{"formula": "Sc4Fe3Pd", "sg": "Cmmm, orthorhombic", "case": "in the Sc4Ru3Pd lattice", "xc": "DFT (PBEsol)", "net moment [μB per atom]": 0.2}
{"formula": "Ba2VO3H", "sg": "Immm", "xc": "Hartree-Fock", "largest spin moment on one atom [μB]": 1.921}
{"formula": "L10 martensite FeNi2Ga", "xc": "DFT (PBEsol)", "orbital moment of the most magnetic element [μB]": 0.059}
{"formula": "Sc3Ni4Zn2", "sg": "C2/m", "case": "on the lattice of Sc3Pd4Zn2", "xc": "DFT (PBEsol)", "elastic Debye temperature [K]": 261.1}
{"formula": "PtSbSe", "sg": "P3m1, trigonal", "xc": "MS-PBEl", "volume [Å³ per atom]": 22}
{"formula": "RuNi2Cu5", "sg": "C2/m", "xc": "r2SCAN meta-GGA", "spin polarisation near the Fermi level [%]": -27.66, "largest spin moment on one atom [μB]": 1.528}
{"formula": "IrSn2", "sg": "Fm-3m, cubic", "case": "+1.6% isotropic strain within the (001) plane", "xc": "DFT (PBEsol)", "density of states within about 0.2 eV of the Fermi level [states/eV per atom]": 0.442, "mean Fermi velocity [10⁵ m/s]": 7.356, "energy relative to the unstrained cell [meV/atom]": 4.985, "mean in-plane stress, positive in tension [GPa]": 2.704}
{"formula": "TlUF6", "sg": "R-3", "xc": "r2SCAN meta-GGA", "largest spin moment on one atom [μB]": 1.102}